Computed values

optB86b-vdW run on PbBi2O4 (P21) finished: calculated density = 8.96 g/cm3, energy relative to competing phases = 40 meV/atom
r2SCAN meta-GGA run on Co9LaGe4 (I4/mcm) finished: calculated bandgap energy = 0.00 eV